H2S-covered zinc-blende ZnS(110) (one molecule per topmost Zn, degree of dissociation into SH and H equal to 1/3), band of the S-H stretch of SH2 bonded to Zn (the 4th highest in wavenumber of 6 such; one mode per cell), 1.2 nm² cell
functional: rev-vdW-DF2
remark: not checked against measurements
infrared intensity (per cell, field normal to the surface): 13 km/mol

scission of surface-bound Rh(C2H4)2 into surface-bound Rh(C2H4) and C2H4 on Rh(211)
functional: rev-vdW-DF2
remark: the barrier may be too low, as DFT didn't follow the whole path; an earlier saddle may be higher
Rh-C distance in the transition state (breaking bond): 2.60 Å
magnitude of the transition state's imaginary frequency (rigid slab): 59 cm-1
net Bader charge on the adsorbate in the transition state: -0.21 e
zero-point correction to the forward barrier: -0.07 eV

baddeleyite-type HfO2, N in an interstitial position, net spin 1 μB at charge +2 and 0 μB at charge +1
functional: HSE06
remark: the host also self-traps holes; such barriers missed their lab check, and real ones can be far lower
Marcus capture barrier (hole capture at charge +1): 0.00 eV

gas-phase reaction Zr(N(CH3)2)4 + cyclo[CH2SiH2CH2SiH2] → Zr(CH2SiH2CH2SiH2N(CH3)2)(N(CH3)2)3, second reactant: a molecular model of a carbosilane ring of two Si; surface modeled: a low-k organosilicate
functional: ωB97X-D3(BJ)
remark: another of the model's groups binds in the highest saddle, which may lie too low
activation entropy at 298 K and 1 bar (from separated reactants, singlet path): -229.5 J/(mol K)
zero-point contribution to the activation enthalpy (from separated reactants, singlet path): 14.8 kJ/mol

NF3-adsorbed hydroxylated α-Al2O3 (0001) surface, 15.3 bridging OH groups/nm², coverage 0.73 per nm², intact
functional: RPBE-D3//r2SCAN+rVV10
remark: not checked against measurements
adsorption energy (negative if bound): -0.17 eV

antiparallel SnS2 homobilayer with the stacking sequence AbC CbA, at +2% biaxial strain, sites lettered from the bottom, anions in capitals
functional: optB86b-vdW
remark: not checked against measurements; sensitive to the choice of valence shells
energy relative to AbC AcB stacking: 93.08 meV per unit cell
interlayer spacing between the facing atomic planes: 3.702 Å

amorphous mixed oxide of indium, gallium and zinc in the atomic proportions 5:1:3, 40 In atoms, defect-free, quenched sample 1
functional: r2SCAN
remark: not checked against measurements; a learned potential made the glass
standard deviation over atoms of the initial-state In 1s shift: 0.34 eV
lowest initial-state In 1s binding-energy shift (relative to their mean): -0.64 eV
highest initial-state In 1s binding-energy shift (relative to their mean): 0.95 eV

gas-phase dissociative ionization e⁻ + ZnH(NMe2) → Zn(NMe2)⁺ + H + 2 e⁻
functional: CCSD(T)//ωB97X-D3(BJ)
remark: not checked against measurements
thermochemical threshold energy at 0 K: 10.90 eV

F(ads) on the Mo (110) facet, 1.8 F atoms/nm², most stable site
functional: rev-vdW-DF2
remark: this method missed its lab check on pure metals
adsorption energy (F taken from gaseous HF minus ½ H2, negative if exothermic): -1.35 eV

the coincidence interface of Rh(111) with Si-terminated 3C-SiC(111), matched at 4:3 surface cells, rotated by 30°, SiC strained by 0.7% and 0.7%
functional: PBEsol
remark: the same calculation in r2SCAN missed its lab check; an idealized interface
work of adhesion: 4.82 J/m²

MoF adsorbed on Si-terminated tetragonal MoSi2(112) precovered with 12.1 F per nm², 1.24 nm² cell
functional: optB88-vdW//rev-vdW-DF2
remark: the same calculation in rev-vdW-DF2 missed its lab check on clean surfaces; the surface itself rearranges; may include a further rebuilding of the surface
formation energy (against Mo(s), HF(g) and H2(g)): -0.37 eV

an isolated pair of neutral Cr and Ru atoms, lowest electronic state found, spin-unrestricted
functional: scalar-relativistic Hartree-Fock
remark: unlike r2SCAN's
net number of unpaired spins (0.45 Å apart): 2